DFT results

formula	case	functional	remark	result
a-InGaO (In:Ga = 3:1)	In atom (bonded to 5 O and 1 H; to 5 O without the defect; 2.00 Å from the defect) at interstitial H (charge -1; as H on metal; nearest metals In at 1.8 Å, In at 2.0 Å, Ga at 2.8 Å, In at 3.0 Å and Ga at 3.7 Å)	r²SCAN	such values missed their lab check, which had only other elements; a learned potential made the glass; usually not the lowest form at this charge	quadrupole coupling constant C_Q of ¹¹⁵In 277 MHz; quadrupolar asymmetry 0.69
amorphous In-Ga-Zn oxide (In:Ga:Zn = 3:1:2)	In atom (with a share of the trapped electrons; neighbours O at 2.06, 2.15 and 2.16 Å; nearest metal In at 2.87 Å; 1.28 Å from the defect) at an O vacancy holding one H (charge -1; as H on metal; the missing O was bonded to 2 In and 2 Zn; nearest metals In at 1.3 Å, In at 1.7 Å, In at 2.8 Å, Zn at 3.8 Å and Ga at 3.8 Å)	LAK on r2SCAN geometries	such values missed their lab check, which had only other elements; a learned potential made the glass; metals trap two of the electrons, and in HSE06 such forms are almost never as stable as charge +1	quadrupole coupling constant C_Q of ¹¹⁵In 379 MHz; quadrupolar asymmetry 0.57
low-density amorphous InGaZnO<sub>4</sub> (5.53 g/cm³)	In atom (bonded to 5 O; 3.25 Å from the defect) at interstitial H (charge -1; as H on metal; nearest metals Zn at 1.6 Å, Zn at 1.7 Å, Zn at 2.9 Å, Zn at 3.1 Å and In at 3.3 Å)	LAK on r2SCAN geometries	such values missed their lab check, which had only other elements; a learned potential made the glass; usually not the lowest form at this charge	quadrupole coupling constant C_Q of ¹¹⁵In 139 MHz
a-InZnO (In:Zn = 1:1)	In atom (bonded to 6 O; 3.33 Å from the defect) at interstitial H (charge -1; as a hydroxyl; nearest metals Zn at 2.7 Å, In at 2.7 Å, In at 2.8 Å, Zn at 2.8 Å and In at 3.0 Å)	LAK on r2SCAN geometries	such values missed their lab check, which had only other elements; a learned potential made the glass; it may ionize in a larger cell; metals trap two of the electrons, and in HSE06 such forms are almost never as stable as charge +1; includes a lasting rearrangement of the glass	quadrupole coupling constant C_Q of ¹¹⁵In 250 MHz
a-InGaO (In:Ga = 1:2)	In atom (bonded to 5 O at 2.09 to 2.18 Å), defect-free, quenched sample 1	r2SCAN with semicore states	such values missed their lab check, which had only other elements; a learned potential made the glass	quadrupole coupling constant C_Q of ¹¹⁵In 221 MHz
a-InGaZnO (In:Ga:Zn = 4:2:3)	In atom (bonded to 5 O; to 6 O without the defect; 2.46 Å from the defect) at an O vacancy (charge +2; the missing O was bonded to 2 In and 2 Zn; nearest metals Zn at 2.3 Å, In at 2.5 Å, Zn at 2.6 Å, In at 3.1 Å and In at 3.3 Å)	LAK on r2SCAN geometries	such values missed their lab check, which had only other elements; a learned potential made the glass	quadrupole coupling constant C_Q of ¹¹⁵In 315 MHz
amorphous In-Ga oxide (In:Ga = 2:1)	In atom (bonded to 5 O and 1 H; to 6 O without the defect; 2.11 Å from the defect) at an O vacancy holding one H (charge +1; as H on metal; the missing O was bonded to 2 In and 1 Ga; nearest metals In at 2.0 Å, In at 2.1 Å, Ga at 2.8 Å, In at 3.1 Å and Ga at 3.2 Å)	HSE06 on r2SCAN geometries	such values missed their lab check, which had only other elements; a learned potential made the glass; includes a lasting rearrangement of the glass	quadrupole coupling constant C_Q of ¹¹⁵In 217 MHz
a-InGaO (In:Ga = 1:1)	In atom (bonded to 6 O at 2.03 to 2.31 Å), defect-free, quenched sample 3	HSE06 on r2SCAN geometries	such values missed their lab check, which had only other elements; a learned potential made the glass	quadrupole coupling constant C_Q of ¹¹⁵In -247 MHz
In<sub>2</sub>O<sub>3</sub> (amorphous)	In atom (bonded to 6 O at 2.12 to 2.40 Å), defect-free, quenched sample 1	r²SCAN	such values missed their lab check, which had only other elements; a learned potential made the glass	quadrupole coupling constant C_Q of ¹¹⁵In -181 MHz; quadrupolar asymmetry 0.56
a-InGaZnO (In:Ga:Zn = 2:2:1)	In atom (bonded to 5 O at 2.05 to 2.32 Å), defect-free, quenched sample 4	LAK on r2SCAN geometries	such values missed their lab check, which had only other elements; a learned potential made the glass	quadrupole coupling constant C_Q of ¹¹⁵In -278 MHz
a-InGaZnO (In:Ga:Zn = 4:1:1)	In atom (bonded to 5 O; 3.87 Å from the defect) (the lower in coupling of 2 such) at an O vacancy (charge 0; the missing O was bonded to 1 In and 2 Ga; nearest metals Ga at 1.4 Å, In at 1.9 Å, Ga at 2.0 Å, In at 3.5 Å and In at 3.6 Å)	HSE06 on r2SCAN geometries	such values missed their lab check, which had only other elements; a learned potential made the glass	quadrupole coupling constant C_Q of ¹¹⁵In -166 MHz
amorphous In-Ga-Zn oxide (In:Ga:Zn = 2:1:1)	In atom (bonded to 6 O; 3.13 Å from the defect) at interstitial H (charge -1; as a hydroxyl; nearest metals In at 2.8 Å, In at 2.8 Å, In at 2.9 Å, In at 3.0 Å and In at 3.1 Å)	HSE06 on r2SCAN geometries	such values missed their lab check, which had only other elements; a learned potential made the glass; it may ionize in a larger cell; metals trap two of the electrons, and in HSE06 such forms are almost never as stable as charge +1; includes a lasting rearrangement of the glass	quadrupole coupling constant C_Q of ¹¹⁵In -202 MHz
a-InGaZnO (In:Ga:Zn = 5:1:3)	In atom (bonded to 6 O; to 5 O without the defect; 3.76 Å from the defect) at an O vacancy (charge 0; the missing O was bonded to 2 In and 1 Zn; nearest metals In at 1.4 Å, In at 2.1 Å, Zn at 2.2 Å, In at 3.2 Å and Zn at 3.3 Å)	LAK on r2SCAN geometries	such values missed their lab check, which had only other elements; a learned potential made the glass	quadrupole coupling constant C_Q of ¹¹⁵In 222 MHz
a-InZnO (In:Zn = 5:1)	In atom (bonded to 5 O at 2.07 to 2.23 Å), defect-free, quenched sample 1	HSE06 on r2SCAN geometries	such values missed their lab check, which had only other elements; a learned potential made the glass	quadrupole coupling constant C_Q of ¹¹⁵In 178 MHz
a-InZnO (In:Zn = 1:3)	In atom (bonded to 5 O at 2.09 to 2.23 Å), defect-free, quenched sample 2	r²SCAN	such values missed their lab check, which had only other elements; a learned potential made the glass	quadrupole coupling constant C_Q of ¹¹⁵In 262 MHz; quadrupolar asymmetry 0.24
a-InGaZnO (In:Ga:Zn = 10:1:1)	In atom (bonded to 6 O at 2.11 to 2.26 Å), defect-free, quenched sample 2	r2SCAN with semicore states	such values missed their lab check, which had only other elements; a learned potential made the glass	quadrupole coupling constant C_Q of ¹¹⁵In -132 MHz
a-InGaZnO (In:Ga:Zn = 2:1:2)	In atom (bonded to 6 O; 3.50 Å from the defect) at interstitial H (charge -1; as H on metal; nearest metals Zn at 1.6 Å, Ga at 1.8 Å, In at 3.0 Å, Zn at 3.5 Å and In at 3.5 Å)	HSE06 on r2SCAN geometries	such values missed their lab check, which had only other elements; a learned potential made the glass; usually not the lowest form at this charge; includes a lasting rearrangement of the glass	quadrupole coupling constant C_Q of ¹¹⁵In -135 MHz